Computed values

Task: estimate the HSE06+D3 result for rhombohedral CaGa2Te2S2 [R-3m, #166].
Answer: theoretical least direct gap 2.36 eV, density 4.42 g/cm³ and energy above competing phases 18 meV/atom

Task: estimate the r2SCAN+rVV10 result for TlNbI3Br2Cl [P1].
Answer: bulk modulus 12 GPa

Q: What does r²SCAN give for the (31-1) surface of Sc2Mo2C3 [C2/m]?
A: The work function is 3.84 eV.

Task: estimate the r2SCAN+rVV10 result for monoclinic Ni2Ir2Cu [C2/m, #12].
Answer: bulk modulus 260 GPa

Task: estimate the r2SCAN+rVV10 result for BeB2C4N2 [P-3m1].
Answer: theoretical band gap 2.75 eV

Task: estimate the HSE result for monoclinic GeB2As4O11 [C2, #5].
Answer: formation energy -1.62 eV per atom

Task: estimate the HSE result for MgMnB4 [Pbam] (remark: the magnetic order is undecided).
Answer: net magnetic moment 0.00 μB per atom

Task: estimate the r2SCAN with independent particles and HSE06's gap, at long wavelengths result for trigonal copper(I) phosphate (Cu3PO4) [P-3m1, #164].
Answer: long-wave birefringence by independent particles 0.012 and long-wave refractive index by independent particles 2.11